Calculated properties

crystal, case, theory, remark, result
"missing O atom with N added, near the boundary of amorphous Al2O3 on amorphous InGa3Zn2O8", at a depth of 0.3 Å in amorphous InGa3Zn2O8 from interface 1, r2SCAN, one site in one model; a metastable level in HSE06; the glass itself may hold the carrier; includes a wider rearrangement of the stack; the same calculation in HSE06 missed its lab check, Fermi level above the amorphous InGa3Zn2O8 VBM at which charge states +2 and +1 have equal formation energy 1.45 eV
O vacancy with 2 added H atoms near the amorphous HfO2/amorphous InGa3Zn2O8 interface, at a depth of 5.8 Å in amorphous HfO2 from interface 1, TASK, one site in one model; a metastable level in HSE06; the passivant doesn't stay bonded at the defect; the same calculation in HSE06 missed its lab check, Fermi level above the amorphous InGa3Zn2O8 VBM at which charge states +3 and +2 have equal formation energy 0.40 eV